Simulation summary

transition-state theory on ωB97M-V//r2SCAN+rVV10 predicts that tetrakis(dimethylamido)molybdenum adsorbed on amorphous HfO<sub>2</sub> film surface with an areal OH density of 6.7/nm² (10 Pa gas pressure, 1.19 nm² cell) (remark: not checked against measurements; a structure isn't fully relaxed; one patch of a glass that a learned potential made) has a log10 of the equilibrium site occupancy (fraction of sites) by the intact molecule at 250 °C, neglecting reactions of -4.3.
RPBE//r2SCAN+rVV10 gives the reaction Co(CO)3(NO) → Co(CO)3* + NO* on clean TiN(100) surface (1.16 nm² supercell) (remark: r2SCAN+rVV10 missed its lab check on barriers; the saddle may be that of another motion) a saddle-point energy relative to the isolated reactants of 0.69 eV.